DFT results

formula; space group; system; functional; remark; result
D1a MoNi4; -; -; PBEsol; -; softest optical mode frequency at q = 0 (negative if unstable) 205.6 cm^-1
ZrGa2Ge; P4/mmm, No. 123; -; MS-B86bl; -; calculated VBM–CBM gap 0.00 eV
beta-Ga2O3; C2/m; +2% uniaxial strain along [010], other dimensions held; r²SCAN; -; "average nearest-neighbor distance 1.869 angstrom; shortest O nearest-neighbour distance 1.838 angstrom; longest O–X distance (X = first-shell neighbor) 2.107 angstrom"
W2GeSi3; C2; -; optB88-vdW; doubtful: it includes the strain energy of another functional's geometry; formation enthalpy 0.12 eV/atom